DFT results

ordered Bi2S0.5Se0.5Te2 [Cm] | rVV10 | hole effective mass m_h* harmonically averaged over directions: 0.165 m_e
F3 O3 Tl3 W1 [R3], pressure: 2 GPa | DFT-r2SCAN | hole effective mass m_h* harmonically averaged over directions: 2.155 m_e